Computed values

With r2SCAN meta-GGA, we obtain for Cu substituting for Mo in β-Mn-type Mo3Al2C (1 in 12) a unit cell dimension a of 6.838 Å, a mean distance between the dopant and its 2 nearest neighbours of 2.125 Å and a volume change per atom of -0.689 %.

Calculations on Pd5AgSn3 [P63/mcm, No. 193] with r2SCAN meta-GGA yield a unit cell dimension a of 7.946 Å and a lattice constant c of 5.628 Å.